Calculated properties

## LaGa₂ (space group No. 191)
DFT (r2SCAN) results
magnetization M: 0.00 μB/atom

## CsHg₂ (space group No. 74)
r²SCAN+rVV10 results
volume: 35.9 A^3/atom

## MgHgIn₄Se₈ (space group No. 216)
r²SCAN+rVV10 results
ρ: 5.98 g/cc
energy above the lowest-energy combination of other phases: 8 meV/atom
cohesive energy of the solid: 3.22 eV atom⁻¹

## HgCd₃Ta₄O₁₄ (space group No. 166), (213̄1) slab
DFT (r2SCAN) results
surface energy: 1.30 J/m2

## Ge(SO₃)(SeO₃) (space group No. 198)
r²SCAN+rVV10 results
magnetization M: 0.00 μB/atom

## Ba₂InVO₆ (space group No. 225)
DFT (r2SCAN) results
magnetization M: 0.00 μB/atom

## GeSi (space group No. 187), (101̄3) slab
r²SCAN+rVV10 results
surface energy: 1.44 J/m2

## ZnWN₂ (space group No. 194)
DFT (r2SCAN) results
ρ: 10.06 g/cc
energy above the lowest-energy combination of other phases: 73 meV/atom
cohesive energy of the solid: 5.13 eV atom⁻¹
N(E_F): 0.12 per eV per atom

## RbIrO3 (space group P63/mmc)
DFT (r2SCAN) results
magnetization M: 0.01 μB/atom

## ScHf₅N₄ (space group No. 12), (112̄) slab
DFT (r2SCAN) results
WF: 3.23 eV

## AlGeTe (space group No. 164)
r²SCAN+D4 results
computed band gap: 0.83 eV

## V3W (space group Fm-3m), face: (1 0 0)
r²SCAN, with faces that a learned potential relaxed and DFT didn't results
formation energy of a 5 nm nanoparticle from MLIP-relaxed slabs (no DFT relaxation): 0.304 eV atom⁻¹

## Zr5Pt2In4 (space group Pnnm), (211) surface
DFT (r2SCAN) results
surface energy: 1.52 J/m2

## TiNb₂C₃ (space group No. 71), hydrogen interstitial
DFT (r2SCAN) results
remark: in a cell of 12 atoms
E_bind (single H interstitial): -1.41 eV
relaxation volume Ω_rel of an interstitial hydrogen atom: 3.2 Å3

## Cs₁₃NaMgGe₁₆ (space group No. 14), (100) slab
DFT (r2SCAN) results
remark: perhaps lowered by a distortion
surface energy: 0.22 J/m2

## Ta₂Mo₂O₁₁ (space group No. 12)
r²SCAN+rVV10 results
elastic shear modulus: 57 GPa
modulus of elasticity: 141 GPa

## Cs₂BaO₂ (space group No. 166)
hybrid DFT (HSE06) results
computed band gap: 2.35 eV

## Tl₁₆La₇UCl₄₀ (space group No. 8), neutral chlorine vacancy, μ_Cl at the Cl-rich limit
r²SCAN+rVV10 results
ΔE_f: 4.12 eV

## ZnMo₃F₂₀ (space group No. 2)
r²SCAN+U+rVV10 results
ΔE_f: -2.51 eV atom⁻¹

## Lu₃YS₆ (space group No. 43)
DFT (r2SCAN) results
magnetization M: 0.00 μB/atom

## GdIn3Ga8ClF35 (space group P1)
DFT (r2SCAN) results
ΔE_f: -2.92 eV atom⁻¹

## CuSiB₆ (space group No. 64)
hybrid DFT (HSE06) results
computed band gap: 1.53 eV

## B₁₃C₃N₁₂ (space group No. 164)
DFT (r2SCAN) results
incompressibility: 128 GPa

## Mg₃Si₄H₄Br₆ (space group No. 164)
DFT (r2SCAN) results
elastic shear modulus: 11 GPa
modulus of elasticity: 26 GPa